{"formula": "Ba4Hf2Zr2S11O", "sg": "I4/mmm", "xc": "DFT (PBE)", "remark": "doubtful: the cell and its end members may not have kept one structure", "energy of mixing ΔE_mix (reference states: Ba2HfZrO6 and Ba2HfZrS6, both in space group P4/mmm) [meV per atom]": 9.237}